DFT results

Ru2MgLa2 (space group C2/c, #15) by DFT-r2SCAN -> average QTAIM charge of La 1.08 e, average QTAIM charge of Mg 1.37 e, average QTAIM charge of Ru -1.76 e
In4K3Br8 (space group C2/m, #12) by r2SCAN+rVV10 -> hole effective mass perpendicular to the ab plane 3.7 m₀, hole mass along the b-axis 3.8 m₀